DFT results

With SCAN, we obtain for Ca₂Ir₂In in Immm (remark: doubtful: it includes the strain energy of another functional's geometry) a formation energy of -0.57 eV/atom.

With r2SCAN, we obtain for MnCoN₂ in P4̄m2 (superlattice with a 1 + 1 repeat) (remark: doubtful) a formation energy of -0.16 eV/atom.

Calculations on strontium astatide (SrAt₂) in P3̄m1 with PET-MAD-S 1.6+D3(BJ) (machine-learned potential) yield a formation energy of -1.75 eV/atom.

With HSE06, we obtain for Ta₃Ti₃WIr₅ in Cmm2 (superlattice with a 1 + 1 repeat) a formation energy of -0.74 eV/atom.